Simulation summary

* Y-Cu-Ag-Ga compound Y<sub>2</sub>Cu<sub>4</sub>AgGa<sub>3</sub> in P-4m2: r²SCAN plasma frequency 5.19 eV, rms Fermi velocity 5.76 ×10⁵ m/s, resistivity times mean free path 11.0 ×10⁻¹⁶ Ω m², lowest plasma frequency 3.67 eV, highest plasma frequency 5.81 eV, resistivity times mean free path along best axis 8.73 ×10⁻¹⁶ Ω m²
* PbSb<sub>4</sub>S<sub>7</sub> in P2<sub>1</sub>/m: r2SCAN+rVV10 volume 25.0 Å³/atom
* Ag<sub>3</sub>WO<sub>3</sub>F<sub>3</sub> in R3: HSE calculated least direct gap 3.64 eV, calculated band gap with spin-orbit coupling 3.13 eV, calculated least direct gap with spin-orbit coupling 3.54 eV
* La<sub>3</sub>ScO<sub>6</sub> (lanthanum scandium oxide) in R-3: r²SCAN field gradient Vzz (La) -11.2 ×10²¹ V/m², field gradient's asymmetry (La) 0.28, quadrupole coupling size (La) 55.6 MHz, highest NQR line (La) 11.8 MHz
* Li<sub>2</sub>FePuO<sub>6</sub> (lithium iron plutonium oxide) in R3: r2SCAN+U sizes of spin moments (with spin-orbit coupling, Fe) 3.92 μB, sizes of spin moments (with spin-orbit coupling, Pu) 1.32 μB, net spin moment (with spin-orbit coupling) 5.94 μB per formula unit
* HfTiSbP in P-3m1: r²SCAN unscreened plasma energy of free electrons 2.40 eV, least unscreened plasma energy over polarisations 2.10 eV, lowest plasmon 18.63 eV, sunlight absorbed by an opaque piece 48 %, daylight through a 10 nm film 28 %, width of hyperbolic range 0.00 eV
* Ca5Cu in P4/mmm: r²SCAN electrons outside the atoms per formula unit 0.21
* NaTlPuBr6 in P-31c: r2SCAN+U site moments (Pu) 4.04 μB, site moments (Br) -0.04 μB
* Cs<sub>3</sub>NpF<sub>6</sub> (cesium neptunium fluoride) in C2/m: r2SCAN+U electrons per atom (filled shells, Cs 5p) 5.9, band centre from the valence band top (filled shells, Cs 5p) -9.63 eV, electrons per atom (filled shells, Np 6d) 1.0, band centre from the valence band top (filled shells, Np 6d) -6.11 eV, electrons per atom (filled shells, Np 5f) 4.2, band centre from the valence band top (filled shells, Np 5f) -0.26 eV
* CsCu<sub>2</sub>ICl<sub>2</sub> in P2<sub>1</sub>/m: r2SCAN+rVV10 distance to the next valence band 0.10 eV
* RaTeF in C2/m: r2SCAN+rVV10 mean Bader charge (Ra) 1.60 e, mean Bader charge (Te) -0.72 e, mean Bader charge (F) -0.88 e
* Mg-In-Sn compound Mg<sub>3</sub>In<sub>4</sub>Sn<sub>2</sub> in C2/c, 119Sn Mössbauer spectrum: r²SCAN isomer shift against CaSnO3 or SnO2 (Sn) 2.57 mm/s, quadrupole splitting (Sn) 0.41 mm/s, field gradient Vzz (Sn) -4.45 ×10²¹ V/m², field gradient's asymmetry (Sn) 0.88
* Eu-Ag-In compound EuAg<sub>5</sub>In in Pnma: r²SCAN states at the Fermi level per eV per atom of its element (Eu 5d) 0.53, states at the Fermi level per eV per atom of its element (Eu 4f) 0.52, states at the Fermi level per eV per atom of its element (Ag 4d) 0.045, states at the Fermi level per eV per atom of its element (In 5s) 0.059, states at the Fermi level per eV per atom of its element (In 5p) 0.84
* Sr3Se2S in P-3m1: r2SCAN+rVV10 mean electron mass 0.40 m_e
* CaCoGe<sub>2</sub> (calcium cobalt germanide) in Cmcm: r²SCAN interband ε2 (0.5 eV) 41, interband ε2 (0.75 eV) 24, interband ε2 (1 eV) 29, interband ε2 (1.25 eV) 22, interband ε2 (1.5 eV) 17, interband ε2 (2 eV) 12
* CaMg5Sb4 in P-3m1: r2SCAN+rVV10 mean Bader basin volume (Ca) 15.2 Å³, mean Bader basin volume (Mg) 7.5 Å³, mean Bader basin volume (Sb) 54.3 Å³
* Na2CdRhF8 in Cmmm: r²SCAN nearest neighbours (Rh–F) 1.90 Å, nearest neighbours (Cd–F) 2.06 Å, nearest neighbours (Na–F) 2.20 Å
* La<sub>2</sub>ScSnC (lanthanum scandium tin carbide) in P4/mmm: r²SCAN field gradient Vzz (La) -29.6 ×10²¹ V/m², field gradient's asymmetry (La) 0.00, quadrupole coupling size (La) 148 MHz, highest NQR line (La) 31.6 MHz, field gradient Vzz (Sc) -13.6 ×10²¹ V/m², field gradient's asymmetry (Sc) 0.00
* Ba<sub>2</sub>CdNpO<sub>6</sub> (barium cadmium neptunium oxide) in P2<sub>1</sub>/c: r²SCAN calculated band gap 2.30 eV
* Sr<sub>2</sub>EuTe<sub>3</sub> (strontium europium telluride) in P-3m1: r2SCAN+rVV10 energy of formation -2.01 eV/atom
* dichloroquinacridone in P-1: r2SCAN with spin–orbit coupling valence spin splitting 0.00 meV, valence spin splitting coefficient α 0.00 eV Å, conduction spin splitting 0.00 meV, conduction spin splitting coefficient α 0.00 eV Å
* CsHgBr<sub>3</sub> (cesium mercury bromide) in P3<sub>1</sub>21: r2SCAN+rVV10 mean Bader basin volume (Cs) 41.1 Å³, mean Bader basin volume (Hg) 22.1 Å³, mean Bader basin volume (Br) 38.7 Å³
* TiIrZn2 in P21/m: r²SCAN states at the Fermi level 0.37 per eV per atom
* InCrTaO6 in P42nm: r2SCAN+U field gradient Vzz (In) 6.47 ×10²¹ V/m², field gradient's asymmetry (In) 0.81, quadrupole coupling size (In) 121 MHz, highest NQR line (In) 19.0 MHz, field gradient Vzz (Cr) -8.00 ×10²¹ V/m², field gradient's asymmetry (Cr) 0.55